Calculated properties

1. gaseous [Sc(OtBu)3]2: PBE0-D3(BJ) shortest Sc-O bond length (center to ligand) 1.878 Å, maximum Sc-O distance between the central atom and its ligands 2.069 Å, q_IAO of the central Sc 1.36 e, net Bader charge on the Sc center 2.10 e, r(M···M) between the two central atoms 3.161 Å
2. gaseous ScO(OH)⁻, doublet, anion of: hydroxooxoscandium: ωB97X-D3(BJ) minimum center–ligand bond length r(Sc–O) 1.716 Å, longest Sc–O distance from the central atom to a ligand 1.984 Å, θ(O–Sc–O) 118 °